Simulation summary

[DD-RSH-CAM] AlIn3As4 (P-43m, no. 215), rhodium-on-indium substitution (RhIn), atomically ordered alloy (remark: a charge may not be stable): highest stable charge = 2 e
[HISS] ZrSiO4 (I41/amd), N on O's site, net spin 1 μB at charge 0 and 0 μB at charge -1 (remark: such values missed their lab check): emission width at 0 K (electron capture at charge 0) = 0.63 eV, emission width at 0 K (hole capture at charge -1) = 0.66 eV
[LC-ωPBE-D3(BJ)/SMD//B3LYP-D4] aqueous-phase reaction in which peroxyacetic acid oxidizes the Ge-Ge bond of the germanium model cluster Ge(OH)F2-GeH3, explicit solvation by 3 extra waters, 1 molar etchant, oxidation in more than one elementary step (remark: this method missed its lab check; the change with temperature is unreliable; B3LYP-D4 and ωB97M-V disagree, so the saddle may be misplaced; ωB97M-V's barriers for Ge and SiGe are far above those from measured etch rates): log10 of the Eyring rate per bond in s⁻¹ (80 °C, 1 mol/L of etchant) = -7.5
[RPBE] GB diffusion of Cl in the Σ5 (210)[001] symmetric tilt GB of fcc Rh (remark: the same calculation in r2SCAN missed its lab check): segregation energy from its most stable site in bulk Rh (negative if bound) = -1.43 eV
[DD-RSH-CAM] GaAlSb2 (P-4m2), Re on Ga's site, an ordered alloy (remark: spin-orbit coupling matters here, and is left out; less sure for a partly filled d or f shell; a charge may not be stable): transition level above valence band (0/-1) = 1.13 eV, transition level below conduction band (0/-1) = 0.03 eV
[rev-vdW-DF2] Si2Cl6 on the CH3-modified NbSi2(10-12) slab (silicon termination, initial CH3 surface density 6.5 per nm²), supercell area of 1.53 nm² (remark: the surface itself rearranges; may include a further rebuilding of the surface): Cl-Si bond length within the adsorbate = 2.05 Å, Si-Si bond length within the adsorbate = 2.36 Å
[r2SCAN-D4/SMD//B3LYP-D4] the aqueous cleavage of the Zn-S bond of Zn(OH)(H2O)2-SH (a cluster model of ZnS) by H3PO4, 3 further explicit waters, etchant at 1 mol/L, a second alternative to the lowest path found, a path on which the metal first binds the new group (remark: this method missed its lab check; the metal has fewer neighbors than in many solids, so may react far more easily than its film; the metal may hold too few waters; ωB97M-V's barriers on metals are below measured ones): Gibbs energy barrier at 25 °C (largest rise from the reactants or any minimum reached first) = 55.6 kJ/mol
[LAK on r2SCAN geometries] amorphous In-Ga mixed oxide with a molar In-to-Ga ratio of 2:1, O atom (bonded to 1 In and 2 Ga; 1.92 Å from the defect) at an O vacancy (charge +2; the missing O was bonded to 2 In and 1 Ga; nearest metals Ga at 2.0 Å, In at 2.3 Å, In at 2.6 Å, Ga at 2.9 Å and Ga at 3.7 Å) (remark: such values missed their lab check; a learned potential made the glass): quadrupole coupling C_Q of ¹⁷O = 5.41 MHz
[rev-vdW-DF2//r2SCAN+rVV10] (010) YF3, reaction Y* + 3 F* + 2 SiBr4(g) → Y vacancy + YFBr2(g) + 2 SiFBr3(g) at a top Y atom (originally bonded to 8 F), 1.66 nm² supercell (remark: r2SCAN+rVV10 missed its lab check on which materials etch): overall reaction energy per atom removed = 4.74 eV
[r2SCAN meta-GGA] non-crystalline In2O3, O atom (bonded to 4 In; 3.79 Å from the defect) at two interstitial H from a split H2 (charge 0; as one H on metal and a hydroxyl; the metals nearest to either H are In at 1.7 Å, In at 2.7 Å, In at 2.8 Å, In at 2.9 Å and In at 3.2 Å) (remark: not checked against measurements; a learned potential made the glass; includes a lasting rearrangement of the glass; with the core hole its sign may differ): initial-state O 1s binding-energy shift (relative to its element's mean in the defect-free film) = 0.14 eV, initial-state O 1s binding-energy shift (relative to the same atom without the defect) = 0.11 eV
[LAK on r2SCAN geometries] a-InGaZnO (In:Ga:Zn = 3:1:1), O atom (bonded to 2 In and 2 Zn at 1.94 to 2.29 Å), sample 6, generated by quenching, no defect introduced (remark: such values missed their lab check; a learned potential made the glass): quadrupole coupling C_Q of ¹⁷O = -1.50 MHz
[HSE06 hybrid DFT] wurtzite zinc(II) oxide, substitutional Tc on the Zn site, charge +3, spin 1, about C3v symmetry, nucleus: O with 3 Zn at 1.97 Å and 1 Tc at 2.11 Å, 2.11 Å from the atom with the most spin: net p spin on the atom (in its PAW sphere) = -0.004 electrons